First-principles data

PBEsol on r2SCAN+rVV10 geometries gives a free-standing ZrO2 slab (parent phase: tetragonal P42/nmc, orientation: (110), cation layers: 6) (orientation given for a 3.6 × 3.6 × 5.2 Å bulk cell, 1 × 2 nitrogen atoms replacing 1 × 3 oxygen atoms per 26 Å² cell on each face) (remark: not checked against measurements; it may have no barrier to the lower form; only metastable) a surface energy (mean of both faces, relative to the crystal and free NH3 and H2O at 0 K) of 4.54 J/m2, an energy relative to the bulk monoclinic (P21/c) phase and free NH3 and H2O at 0 K of 1329.2 meV per cation, an energy change from the bare film (per 3 O replaced by 2 N, taking up NH3 and giving off H2O, negative if favorable) of 4.490 eV and a magnitude of the difference between its faces' vacuum levels of 1.60 eV.
HSE06 on r2SCAN+rVV10 geometries gives an unsupported (112) thin film of I41/amd anatase TiO2 with a thickness of 6 metal-atom layers (2 H2O adsorbed on each surface per 29 Å² cell) (remark: the same calculation in r2SCAN+rVV10 missed its lab check) a surface energy (mean of both faces, relative to the crystal and free H2O at 0 K) of -0.21 J/m2 and an energy change from the bare film (per H2O taken up, negative if favorable) of -0.985 eV.
r2SCAN on r2SCAN+rVV10 geometries gives an unsupported 6-cation-layer (100) slab cleaved from ferroelectric o-HfO2 (Pca21) (polar axis along c, each face with 2 extra O in peroxide form per 25 Å² surface cell) (remark: not checked against measurements) a surface energy (mean of both faces, relative to the crystal and free O2 at 0 K) of 2.23 J/m2, an energy relative to the bulk monoclinic (P21/c) phase and free O2 at 0 K of 648.5 meV per cation, an energy of the crystal that it was cut from relative to the bulk monoclinic (P21/c) phase of 61.7 meV per cation, an energy change from the bare film (per O added as a peroxide, taking up O2, negative if favorable) of 0.419 eV and a magnitude of the difference between its faces' vacuum levels of 0.00 eV.
r2SCAN on r2SCAN+rVV10 geometries gives an unsupported 5-cation-layer (110) slab cleaved from ferroelectric o-Hf0.5Zr0.5O2 (Pca21) (polar axis along c, alternating Hf and Zr planes, clean surfaces) (remark: not checked against measurements) a surface energy (mean of both faces) of 1.83 J/m2, an energy relative to the bulk monoclinic (P21/c) phase of 897.2 meV per cation, an energy of the crystal that it was cut from relative to the bulk monoclinic (P21/c) phase of 55.3 meV per cation and a magnitude of the difference between its faces' vacuum levels of 0.28 eV.